Calculated properties

Task: estimate the rev-vdW-DF2 result for an antiparallel bilayer of Bi2Te3 in AbCaB BaCbA stacking (sites lettered from the bottom, anions in capitals) (remark: not checked against measurements; sensitive to the choice of valence shells).
Answer: energy relative to AbCaB CbAcB stacking 152.14 meV per unit cell and distance from the top atomic plane of the lower layer to the bottom atomic plane of the upper layer 3.885 Å

Task: estimate the HSE06-D3(BJ) on r2SCAN+rVV10 geometries result for an antiparallel bilayer of Sb2Te3 in AbCaB BaCbA stacking (sites lettered from the bottom, anions in capitals) (remark: not checked against measurements; sensitive to the layer spacing, which this method didn't relax).
Answer: energy relative to AbCaB CbAcB stacking 223.54 meV per unit cell